DFT results

Mn5Co (space group P4/mmm) by DFT-r2SCAN -> site moments (Co) 1.73 μB